Calculated properties

[r2SCAN+rVV10] La(CN2)F in Cmcm: density ρ = 5.01 g/cm³, energy above the convex hull of competing phases = -30 meV per atom, cohesive energy per atom = 6.43 eV atom⁻¹
[Boltzmann equation in the hybrid HSE06] Y6Pt2C in C2/m, temperature: 300: mode-averaged relative phonon linewidth ⟨Γ/ω⟩ (HSE06 + BTE, 300 K) = 2.45 %, fractional contribution of the wave-like channel to κph at T = 300 K (BTE, HSE06 force constants) = 6.03 %
[PBEsol] gallium(III) arsenide, temperature: 300: phonon contribution to the thermal conductivity along c at 300 K (Peierls–Boltzmann equation, GGA-PBEsol) = 38.04 W/(m K); vs lab value: thermal conductivity 0.46 W/(cm K) (high resistivity)
[HSE06+D3] LiGeI3 in Cmc21: calculated band gap = 2.6 eV
[r2SCAN] BaSr2O3 in P-3m1: clamped-ion permittivity ε∞ computed with the r2SCAN functional = 3.68
[DD-r2SCANH with spin-orbit coupling] hafnium trisulfide in P21/m: calculated band gap = 2.2 eV; vs lab value: optical gap 1.95 eV (ZrSe3 type, diffuse reflectance spectroscopy)
[linear response in r2SCAN] Mo7Tc in Im-3m: electron-phonon mass enhancement parameter λ = 0.73
[r2SCAN] ordered GeTe0.5Se0.5 in P21/m, (100) surface plane: E_surf = 0.1 J/m^2
[r2SCAN+rVV10] Ag3HgBr3 in C2/m: net spin moment = 0.0 Bohr magnetons per atom
[r2SCAN] Ti4Re3Al in Pmmm: bulk modulus = 204 GPa
[r2SCAN] Ag6Au7 in R-3m, (10-11) surface plane (remark: perhaps lowered by a distortion): E_surf = 0.8 J/m^2
[r2SCAN, of the electrons alone, at long wavelengths] lutetium oxysulfide in P-3m1: optical birefringence = 0.017, refractive index (RI) = 2.210
[r2SCANh] Sr6CdSn(BO3)6 in R-3: calculated band gap = 5.4 eV
[r2SCAN, for the best-conducting or the mean polarisation] MgTi4N5 in C2/m (remark: above a zero of ε1 at 2.10 eV that is too damped to count): Epl of the lowest plasmon mode (best-conducting or average polarization) = 11.74 eV
[a learned potential, in random cells that it relaxed and DFT didn't] Ga2AlSb3 in I-4m2, pair: Al Ga: E_ord (MLIP energies, cells relaxed with the MLIP and not DFT) = 0.0 meV per atom
[r2SCAN] perovskite dysprosium orthogallate: mean atomic volume = 11 Å3/atom